Computed values

formula  case  theory  remark  energy of adsorption before reaction, with negative values for bound states [eV]  energy of reaction between isolated reactants and isolated products [eV]  pre-desorption reaction energy, from separated reactants to adsorbed products [eV]  energy required to desorb the gaseous product [eV]
diamond(111), with one H on each top C atom  reaction C-H* + MoO2Cl2 → C-MoO2Cl* + HCl (ligand exchange on a hydrogen-ended surface), 0.88 nm² cell  r²SCAN+rVV10  not checked against measurements  -0.40  1.65  1.33  0.32